HSE06 hybrid DFT predicts that the point defect Li_i in rutile titanium(IV) oxide (remark: further charges may be stable) has a (+1/0) level relative to the valence band maximum of 3.16 eV and a (+1/0) level's depth below the conduction band minimum of 0.24 eV. r²SCAN with HSE06 band edges predicts that the point defect Cl_O in BiTa7O19 (P-6c2, No. 188) (crystallographic site 12l, atomic coordinates 0.1, 0.38, 0.06) (remark: further charges may be stable) has an unpaired electron count at charge +1 of 0.00 and an unpaired electron count at charge 0 of 1. r2SCAN meta-GGA gives the point defect Va_Si^0 in monoclinic Pt3Si (Si-rich chemical potentials) a defect formation energy (no ionic relaxation) of 2.82 eV and a change in net magnetic moment of 0.0 μB. r²SCAN with HSE06 band edges predicts that the point defect F_O in monoclinic GaAlO3 (C2/m, No. 12) (Wyckoff position 4i (0.17, 0, 0.62), at the chemical potential limit that most favours the defect) (remark: further charges may be stable) has an E_f(q = +1, E_F = E_VBM) of -2.51 eV and an E_f(q = -1, E_F = E_VBM) of 7.66 eV. HSE06 hybrid DFT predicts that Cr on Y's site in Y4Si2O7S3 (I41/amd) has a (+1/0) level relative to the valence band maximum of 0.67 eV, a (+1/0) level's depth below the conduction band minimum of 2.87 eV, a (0/-1) level relative to the valence band maximum of 1.56 eV and a (0/-1) level's depth below the conduction band minimum of 1.97 eV. HSE06 hybrid DFT predicts that a (101)-oriented surface of Ba2ZnSe3 (Pnma, No. 62) (terminated by half a layer of Zn, with 2 Se beneath, from the bulk band edges) has an E_vac − E_VBM of 5.57 eV. r2SCAN meta-GGA gives a (111)-oriented surface of XA-type Fe2CoSi (Fe-terminated, with Si beneath) a work function of 3.58 eV. r²SCAN+rVV10 with HSE06 band edges gives the point defect Va_O in bismuth oxyselenide (C2/c, No. 15) (Δμ at the growth limit of lowest defect ΔH_f) (remark: further charges may be stable) an E_f(q = +2, E_F = E_VBM) of -1.90 eV and an E_f(q = 0, E_F = E_VBM) of 0.87 eV. HSE06 hybrid DFT predicts that the B_C–B_Si center in 4H-carborundum has an E_bind (isolated defects minus complex) for B_C^0 + B_Si^0 ⇌ (B_C–B_Si)^0 of 1.76 eV, an E_bind (isolated defects minus complex) for B_C^0 + B_Si^-1 ⇌ (B_C–B_Si)^-1 of 0.64 eV and an E_bind (isolated defects minus complex) for B_C^-1 + B_Si^-1 ⇌ (B_C–B_Si)^-2 of -0.51 eV. HSE06 hybrid DFT predicts that a (11-20)-oriented surface of Ba2BiSbO6 (R-3, No. 148) (terminated by half a layer of O, with O beneath, from the bulk band edges) has an electron affinity χ of 2.64 eV. r²SCAN+rVV10 gives a (110)-oriented surface of rock-salt lanthanum monoarsenide (LaAs-terminated, with LaAs beneath) a Δz of surface La (positive away from the slab center) of -0.15 Å and a Δz of surface As (positive away from the slab center) of -0.06 Å. r²SCAN with HSE06 band edges gives the point defect Bi_Si in beta-trisilicon tetranitride a 300 K emission peak width (FWHM) for capture of a CBM electron by the 0 charge state of 0.72 eV. r2SCAN meta-GGA predicts that a (1-10)-oriented surface of Ag2F5 (P-1, No. 2) (F-terminated, with F and Ag2F2 beneath, from the bulk band edges) has an electron affinity χ of 7.71 eV. r²SCAN with HSE06 band edges predicts that S on P's site in RuP3 (P-1) (site 2i at 0.18 0.05 0.94, in the growth that favours it most) (remark: further charges may be stable) has an E_f(q = +1, E_F = E_VBM) of -0.62 eV and an E_f(q = 0, E_F = E_VBM) of 1.29 eV. r2SCAN meta-GGA gives the (001) surface of Ba2SrTeO6 (C2/m) (ending in half a plane of Sr over O) a Δz of surface Sr (positive away from the slab center) of -0.17 Å. r²SCAN with HSE06 band edges predicts that the point defect Ge_i in ordered Ge0.75Si0.25O2 (P3221, No. 154) (remark: further charges may be stable) has an unpaired electron count at charge +4 of 0.00, an unpaired electron count at charge +3 of 1, an unpaired electron count at charge +2 of 0.00 and an unpaired electron count at charge 0 of 0.00.